Formula & Symmetry & Case & observed & Functional & Shear modulus [GPa] & Young's modulus [GPa] \\
\hline
monoclinic Be$_{6}$B$_{2}$O$_{9}$ & C2 & - & - & DFT (r2SCAN) & 166 & 400 \\
tetragonal Ti$_{4}$NiCd & P4/mmm & - & - & DFT (r2SCAN) & 44 & 117 \\
orthorhombic KScF$_{4}$ & Cmcm & - & - & DFT (r2SCAN) & 24 & 61 \\
orthorhombic GdPt & Cmcm & - & - & DFT (r2SCAN) & 31 & 85 \\
orthorhombic Ti$_{3}$Si$_{4}$Sb$_{2}$ & Cmcm & - & - & DFT (PBE) & 98 & 229 \\
tetragonal ErMg$_{2}$ & I4/mmm & - & - & DFT (PBE) & 22 & 56 \\
tetragonal PdGa$_{2}$Te$_{4}$ & I4/m & NM calculation & - & DFT (r2SCAN) & 21 & 48 \\
pyrochlore Mn$_{2}$Sc$_{2}$O$_{7}$ & - & - & - & r2SCAN+U & 132 & 332 \\
rhombohedral NaBi(BO$_{3}$)$_{2}$ & R-3 & - & - & DFT (r2SCAN) & 41.8 & 104 \\
hexagonal LaAuSn & P-62m & NM calculation & - & DFT (r2SCAN) & 27 & 71 \\
akimotoite (MgSiO$_{3}$) & - & - & shear modulus 132 GPa (akimotoite); MgSiO3 (phase not stated): Young's modulus 90 GPa (ceramic) & DFT (r2SCAN) & 134.2 & 333 \\
PtAu2Zn2 & I4/mmm & no spin & - & DFT (r2SCAN) & 39 & 109 \\
V3Re2Ru2Al & R-3m & - & - & DFT (r2SCAN) & 145 & 369 \\
YRuB3 & Cmcm & no spin & - & DFT (PBE) & 112 & 263 \\
tetragonal RhPdBi$_{4}$ & P4/mmm & - & - & DFT (r2SCAN) & 19 & 52 \\
Li3Tc3Ir4Pd2 & P-6m2 & - & - & DFT (r2SCAN) & 80 & 209 \\
CeTaN3 & Pnma & - & - & DFT (PBE) & 120.3 & 307 \\
half-Heusler NbCoSb & - & - & - & DFT (r2SCAN) & 58 & 156 \\
trigonal LaMnAsO$_{6}$ & P312 & - & - & DFT (r2SCAN) & 67 & 178 \\
tetragonal La$_{2}$MgNi$_{2}$ & P4/mbm & - & - & DFT (r2SCAN) & 21 & 56 \\
tetragonal LiSrTeF & P4/nmm & - & - & DFT (r2SCAN) & 26 & 65 \\
moganite (SiO2) & C2/c & - & SiO2 (amorphous, fused quartz): Young's modulus 73.1 GPa; SiO2 (amorphous, fused silica): shear modulus 31.2 GPa (listed as c44 of the isotropic solid) & DFT (r2SCAN) & 29.3 & 64 \\
Ti2TaB6 & P6/mmm & - & - & DFT (PBE) & 244.9 & 565 \\
NpNiBaN3 & Cmcm & - & - & DFT (r2SCAN) & 55.8 & 144 \\
tetragonal TiZn & P4/mmm & - & - & DFT (r2SCAN) & 68 & 171 \\
Rh3ErB2 & P6/mmm & - & - & DFT (PBE) & 109.2 & 280 \\
triclinic CdCrO$_{3}$(SO$_{4}$) & P-1 & - & - & DFT (r2SCAN) & 10.8 & 24.5 \\
orthorhombic Sb$_{2}$O$_{3}$ & Pccn & NM calculation & - & r2SCAN+rVV10 & 29.9 & 68.9 \\
α-Sr2VO4 & I4/mmm & - & - & DFT (r2SCAN) & 79 & 200 \\
trigonal Li$_{3}$Co$_{2}$GaO$_{6}$ & P-3m1 & - & - & r2SCAN+U & 100 & 248 \\
monoclinic Cu$_{2}$MgTiO$_{4}$ & C2/c & - & - & DFT (r2SCAN) & 55 & 147 \\
Be11C4N2 & C2/m & - & - & DFT (r2SCAN) & 75 & 196 \\